Computed values

At the DFT-r2SCAN level, ScFe4As2 (P42/mnm) shows a mass per unit volume of 6.85 g/cm3, a cohesive energy E$_c$ of 4.44 eV per atom and a DOS at the Fermi level of 0.45 per eV per atom. At the r2SCAN+rVV10 level, Mo$_3$KAs$_3$ (P6$_3$/m) shows a formation energy per atom of -0.2 eV per atom.